First-principles data

* SiClCH2CHCH2* → CH2CHCH2* + SiCl* reaction on silicon-terminated IrSi(011) (axes b < a < c): r²SCAN+rVV10//rev-vdW-DF2 (remark: the same calculation in rev-vdW-DF2 missed its lab check; no saddle was found on the path) E_max(proposed path) − E(adsorbed reactant) 1.21 eV
* Ag grain-boundary diffusion in fcc Cu along the Σ5 (210)[001] symmetric tilt boundary: r2SCAN meta-GGA (remark: this method missed its lab check) Arrhenius activation energy for diffusion along [001], including any point-defect formation term 1.22 eV, Arrhenius activation energy for diffusion along [1-20], including any point-defect formation term 1.22 eV, activation energy in the easiest direction minus the bulk value -0.58 eV, difference between grain-boundary and bulk activation energies plus segregation energy (lowest-barrier direction) -1.17 eV
* adsorbed Al(Me-amd)(C2H5) on NiAl(110) with Al/Ni termination, Me-amd: N,N'-dimethylacetamidinate: rev-vdW-DF2 q_Bader(ads) 0.43 e, Δφ on adsorption at 0.94 nm² per adsorbate -1.39 eV, highest harmonic wavenumber of the adsorbate 3037 cm⁻¹
* the gas-phase protolysis Ti(CH3)Cl3 + HCl → TiCl4 + CH4: CCSD(T)//ωB97X-D3(BJ) (remark: the same calculation in ωB97M-V missed its lab check on activation energies; its basis overbinds saddles with such heavy atoms, so the barrier is probably too low) 298 K activation enthalpy for the singlet channel measured from the separated-reactant asymptote 56.7 kJ mol⁻¹
* underdense amorphous InGaZnO4 of density 5.24 g/cm³, O atom (bonded to 2 In and 2 Zn at 2.05 to 2.26 Å), defect-free, quenched sample 2: LAK on r²SCAN geometries (remark: such values missed their lab check; a learned potential made the glass) NQCC C_Q for ¹⁷O -3.38 MHz
* NiPr2⁻ + SiF2 fragmentation channel in DEA to gaseous SiF2(NiPr2): ωB97M-V//ωB97X-D3(BJ) (remark: not checked against measurements) reaction threshold energy from thermochemistry at 0 K 1.08 eV
* amorphous HfO2 with 6.7 OH per nm², reaction ZrCp(NMe2)3 → Zr(C5H5)(NMe2)2* + NMe2* (ZrCp(NMe2)3 = (cyclopentadienyl)tris(dimethylamido)zirconium), 1.19 nm² cell: r²SCAN+rVV10 (remark: one patch of a glass that a learned potential made; the saddle may be that of another motion) dTS(Zr–O) of the bond formed in the reaction 2.26 Å, dTS(N–Hf) of the bond formed in the reaction 2.13 Å, Zr–N separation at the saddle point for the bond that breaks 4.05 Å, lower bound on the magnitude of the imaginary vibrational frequency at the transition state 98 cm⁻¹
* all-amorphous HfO2-on-In3GaZn2O8 stack, Hf atom (bonded to 5 O at 1.93 to 2.11 Å; 4.5 Å from the defect's centre; 1.5 Å into the amorphous HfO2 from the interface) at an O vacancy with added H (charge +1; 0.4 Å into the amorphous HfO2 from the interface) in a stack: r²SCAN ΔSCF on HSE06 geometries (remark: atoms' shifts narrowly missed their lab check; one small model of the interface; atoms move off their sites; the passivant doesn't stay bonded at the defect; the frozen core made Hf's shifts 21% too large in test molecules) defect-induced shift in the Hf 4f binding energy of the same atom 0.28 eV